First-principles data

* KPH (space group P1), -3% uniaxial strain along [100]: DFT (r2SCAN) (remark: doubtful: it relaxed to a cell whose proportions differ from the given one's by over 8%) mean electron effective mass 0.51 electron masses
* Ni3GeSe4 (space group Pc): MACE-MPA-0 (machine-learned potential) shear modulus (Hill average) 14.07 GPa, Young's modulus (Hill average) 39.61 GPa, highest zone-centre vibration of the computed cell 247.9 cm⁻¹, energy relative to the I-42m order 21.91 meV/atom, Poisson's ratio (Hill average) 0.408, longitudinal speed of sound in a polycrystal 3.908 km/s
* Mn4CoPtNi4 (space group P4/m, No. 83), +1% isotropic strain within the (001) plane: DFT (PBEsol) (remark: not the ground state) volume 12 Å³ per atom
* V2CrCu (space group P4/mmm, No. 123): DFT (LDA) theoretical band gap 0.0 eV
* C20H13Br2N (space group P-1, No. 2): rVV10 (remark: doubtful) mean electron effective mass 4.14 electron masses
* Pb6CdSnSe8 (space group P2/m), -1.5% uniaxial strain along [100]: DFT (r2SCAN) theoretical smallest direct gap 0.305 eV
* InBi (space group P-6m2, No. 187), uniaxial strain ε = +1% along [0001]: DFT (r2SCAN) mean Fermi velocity 9.916 10⁵ m/s
* HfCrPd6 (space group P4/mmm): MACE-MPA-0 (machine-learned potential) lowest optical phonon at the zone centre (negative if imaginary) 96.23 cm⁻¹
* Ta2NbW8 (space group C2/m, No. 12), at 6 gigapascals: DFT (r2SCAN) lattice constant a 16.23 Å, lattice constant b 3.174 Å, lattice constant c 7.125 Å, density 18.06 g/cm³, mean distance to the nearest neighbour 2.739 Å, shortest distance from W to its first shell of neighbours 2.732 Å
* C12H12S4 (space group P21/c, No. 14), at 6 gigapascals: rVV10 (remark: doubtful: the cell isn't fully relaxed) mean electron effective mass 4.54 electron masses
* Ni3N2 (space group R-3c, No. 167): MS-PBEl density of states within about 0.2 eV of the Fermi level 1.027 states/eV per atom
* KLi3Ta4O12 (space group Im-3): vdW-DF-cx volume 11 Å³ per atom
* Zr4Te3SeH4I4 (space group R3m, No. 160): r2SCAN+rVV10 mean electron effective mass 0.72 electron masses
* CuAl2-type FeGe2, uniaxial strain ε = +3% along [100]: DFT (r2SCAN) lattice constant c 4.893 Å, density 7.561 g/cm³, mean distance to the nearest neighbour 2.527 Å, shortest distance from Fe to its first shell of neighbours 2.446 Å, longest distance from Fe to its first shell of neighbours 2.598 Å, mean transverse strain -0.143 % [measured: unstrained FeGe2 (CuAl2 type, I4/mcm): c = 4.941 Å; unstrained FeGe2 (tetragonal, I4/mcm): density = 7.7 g/cm³]
* Pb2Ge3HgTe6 (space group C2/m, No. 12): PET-OMAD-S (machine-learned potential) (remark: without LO-TO splitting) highest zone-center phonon frequency 140 cm⁻¹
* HfCrRuAl (space group F-43m): DFT (PBEsol) (remark: without LO-TO splitting) highest zone-center phonon frequency 305 cm⁻¹